With DFT (r2SCAN), we obtain for the Al–vacancy pair moving on the Si sublattice in 3C-silicon carbide (path: the lowest for long-range travel, charge -1) (remark: a change of spin could lower the barrier; the pair may not be bound; not checked against measurements) an E<sub>m</sub>(ΔV/V<sub>0</sub> = -1.5%, hydrostatic strain) of 4.813 eV, an E<sub>m</sub>(ΔV/V<sub>0</sub> = +1.5%, hydrostatic strain) of 4.334 eV, a migration energy at -2% biaxial strain in the (001) plane for the most favorable orientation of 4.568 eV, a migration energy at +2% biaxial strain in the (001) plane for the most favorable orientation of 3.881 eV, a lowest migration barrier over all orientations with uniaxial stress along [110] giving -1% strain of 4.626 eV and a lowest migration barrier over all orientations with uniaxial stress along [110] giving +1% strain of 4.484 eV.
Calculations on the Au–vacancy pair moving on the Ta sublattice in θ-tantalum nitride (path: the lowest for long-range travel within one plane) with DFT-PBEsol (remark: a rival form or path lies close; not checked against measurements) yield an E<sub>m</sub>(ΔV/V<sub>0</sub> = -1.5%, hydrostatic strain) of 2.968 eV, an E<sub>m</sub>(ΔV/V<sub>0</sub> = +1.5%, hydrostatic strain) of 2.898 eV, a hopping barrier for (001) biaxial strain of -2% of 3.123 eV, a hopping barrier for (001) biaxial strain of +2% of 2.711 eV, a lowest migration barrier over all orientations with uniaxial stress along [100] giving -1% strain of 2.843 eV and a lowest migration barrier over all orientations with uniaxial stress along [100] giving +1% strain of 2.833 eV.